First-principles data

YSH in P63/mmc, -2% biaxial strain in the (11-20) plane by DFT-PBEsol -> atomic volume 14.1 Å3/atom
CaBi₂O₆ in P-31m, +1% biaxial strain in the (0001) plane by DFT-HSE06 -> atomic volume 14.8 Å3/atom